Ga8Al4As2BiSb9 (space group #6), near configuration by HSE06 (remark: doubtful: it includes the strain energy of another functional's geometry) -> E_int of the pair (< 0 for attraction) 0.010 eV
Zn4NiP7 (space group #1), mid pair by PET-OMat-S (machine-learned potential) -> E_int of the pair (< 0 for attraction) -0.287 eV
Ba2ZnSi2SO6 (space group #1), near configuration by PBEsol -> E_int of the pair (< 0 for attraction) 0.819 eV
NaTi7Al4N4 (space group Aem2), far pair by PBEsol (remark: doubtful) -> E_int of the pair (< 0 for attraction) -0.182 eV
Mg11AuZn2Ga2 (space group #1), distant pair by BEEF-vdW (remark: doubtful: it includes the strain energy of another functional's geometry) -> E_int of the pair (< 0 for attraction) -0.084 eV
Yb9Si13Ge2 (space group R3), far pair by PBEsol -> E_int of the pair (< 0 for attraction) 0.010 eV
La4Ni3CO7 (space group #71), distant pair by MACE-MPA-0 (machine-learned potential) -> E_int of the pair (< 0 for attraction) 0.393 eV
Ba4Mg2AsO5 (space group P1), middle pair by HSE06 (remark: doubtful: it includes the strain energy of another functional's geometry) -> E_int of the pair (< 0 for attraction) -2.550 eV
Ga6Al9As2P10Sb3 (space group #5), mid pair by r2SCAN (remark: doubtful: the reference from which the result counts may be unsound) -> E_int of the pair (< 0 for attraction) 0.033 eV
Ca4Y7PbO16 (space group #12), distant pair by SevenNet-l3i5+D3(BJ) (machine-learned potential) -> E_int of the pair (< 0 for attraction) -0.253 eV
Ca7Mg2SN5 (space group #1), mid pair by MACE-MPA-0+D3(BJ) (machine-learned potential) (remark: doubtful: it relaxed to a cell whose proportions differ from the given one's by over 8%) -> E_int of the pair (< 0 for attraction) 0.794 eV
Ag9PdCu6 (space group #160), mid pair by EAM (force field) -> E_int of the pair (< 0 for attraction) -0.032 eV
Hf7Nb12Mo2W7C21 (space group #146), distant pair by HSE06 (remark: doubtful: it includes the strain energy of another functional's geometry) -> E_int of the pair (< 0 for attraction) 1.014 eV
ZnTa2SO5 (space group #1), mid pair by HSE06 (remark: doubtful: the reference from which the result counts may be unsound) -> E_int of the pair (< 0 for attraction) 0.064 eV
Zr2Sn4S5ClSe6 (space group #8), distant pair by mBEEF (remark: doubtful: it includes the strain energy of another functional's geometry) -> E_int of the pair (< 0 for attraction) 0.208 eV
Rb9BaCu2Sb4 (space group #8), near configuration by HSE06 (remark: doubtful: it includes the strain energy of another functional's geometry) -> E_int of the pair (< 0 for attraction) -0.470 eV